Q: What does PBE+D3(BJ) give for ZrPtS4 in P2/m?
A: The average distance from the Zr site to its 6 nearest neighbors is 2.552 angstrom.

Q: What does PBE give for Ca2ZrTeO6 in C2/m?
A: The average distance from the Zr site to its 6 nearest neighbors is 2.111 angstrom.

Task: estimate the r²SCAN result for Hf2Zr4C3N3 in Cm.
Answer: average distance from the Zr site to its 6 nearest neighbors 2.326 angstrom

Q: What does PBE+D3(BJ) give for ZrPtS2Se2 in P2/m?
A: The average distance from the Zr site to its 6 nearest neighbors is 2.635 angstrom.

Task: estimate the PBEsol result for ordered Hf0.2Zr0.8N in C2/m.
Answer: average distance from the Zr site to its 6 nearest neighbors 2.280 angstrom

Q: What does PBEsol give for ZrGe3O8 in C2/m?
A: The average distance from the Zr site to its 6 nearest neighbors is 2.068 angstrom.